Simulation summary

hexagonal I1 La1 (P63/mmc, hexagonal) was studied in DFT (PBEsol) (remark: doubtful: it includes the strain energy of another functional's geometry), where its formation enthalpy equals -1.3 eV/atom. Within DFT (PBEsol), the (001) surface of Na3AsS4 (P-421c) (18.0 Å film) is found to have a theoretical VBM–CBM gap of 1.6 eV. Within DFT (PBEsol), the (100) facet of monoclinic Cu5 Ir1 (C2/m, monoclinic) (12.5-Å-thick slab) is found to have a workfunction of 5.1 eV. The (010) facet of monoclinic ordered ZnS0.8Se0.2 (Cm, monoclinic) (5.7-Å-thick slab) was studied in DFT (PBE), where its theoretical VBM–CBM gap equals 2.3 eV. hexagonal B4 Ir6 La1 Th1 (P6/mmm, hexagonal) was studied in rSCAN, where its theoretical VBM–CBM gap equals 0.0 eV. Within PBE+D3(BJ), a 2D slab of rhombohedral ordered InTe0.5Se0.5 (R3m, rhombohedral) (layer number N = 1) is found to have an orientationally averaged effective hole mass (harmonic average) of 0.221 m0. Within MACE-MPA-0 (machine-learned potential), hexagonal Al1 In1 O3 (P63/mmc, hexagonal) is found to have an atomic volume of 11 A^3/atom. A 2D slab of Al2 H2 O3 S1 was studied in HSE06@PBE (remark: doubtful), where its electron affinity (EA) equals 1.0 eV.